C12H13CuNO3 (P-1)
functional: r2SCAN+rVV10
V/N: 9.4 Å³/atom

NaCuZrTe3 (Pnma)
functional: HSE06
calculated band-gap energy: 0.52 eV

triclinic SrCuMgP$_2$O$_8$ (P$\bar{1}$, #2)
functional: r2SCAN+U
paramagnetic Curie temperature θ$_p$: -1.7 K

orthorhombic Ca$_3$GeS$_4$ (Pmm2, #25)
functional: r2SCAN
electron effective mass m$_n$* (density of states): 1.0 m_0
300 K effective density of conduction-band states N$_C$: 2.6e+19 cm⁻³
CB1–CB2 separation: 1.26 eV
hole effective mass: 0.60 m_0
valence-band density-of-states effective mass: 1.4 m_0
effective DOS N$_v$ (T = 300 K): 4.2e+19 cm⁻³

orthorhombic Nb-V-Mo compound NbV$_6$Mo$_5$ (Cmmm, #65)
functional: r2SCAN
energy width ΔE of the hyperbolic window: 0.00 eV
avg. Im ε$_{inter}$ for λ from 800 to 2500 nm: 33

tetragonal Ta-Ir-Au compound Ta$_2$IrAu (P4/mmm, #123)
functional: r2SCAN
calculated electronic band gap E$_g$ with SOC included: 0.00 eV

triclinic (NH$_4$)$_2$Nd$_2$(CO$_3$)(C$_2$O$_4$)$_3$·2H$_2$O (P$\bar{1}$, #2)
functional: r2SCAN+rVV10 shifted to the HSE06 gap
remark: 4f levels left out
photon energy at which the direct absorption coefficient reaches 1 μm⁻¹: 5.15 eV
calculated optical absorption onset relative to E$_g$: 0.23 eV
photon energy at which the direct absorption coefficient reaches 10 μm⁻¹: 6.24 eV
direct absorption coefficient at 589 nm: 0.00 per μm
photovoltaic efficiency limit of a 0.5 μm film from direct optical transitions: 0.0 %

Sr3Pd6Sn2 (Im-3m)
functional: r2SCAN
11 component of the elastic stiffness tensor in Voigt notation: 94.9 GPa
12 component of the elastic stiffness tensor in Voigt notation: 50.0 GPa
44 component of the elastic stiffness tensor in Voigt notation: 36.8 GPa

orthorhombic iron tin boride (Fe$_8$Sn$_2$B$_3$) (Pmmn, #59)
functional: r2SCAN
logarithmic volume derivative of the magnetic moment: 0.79
B: 148 GPa

Sr2Au3 (Cmcm)
functional: r2SCAN
electron occupation of the 5d subshell per gold atom: 9.8
E$_F$-referenced center of mass of the occupied Au 5d partial DOS: -4.51 eV

Ti4GaAl5 (P4/m)
functional: r2SCAN
bulk elastic modulus: 120 GPa

SrCu6Ge2 (P4/mmm)
functional: r2SCAN
average Bader charge of Sr: 1.37 e
average Bader charge of Cu: -0.05 e
average Bader charge of Ge: -0.52 e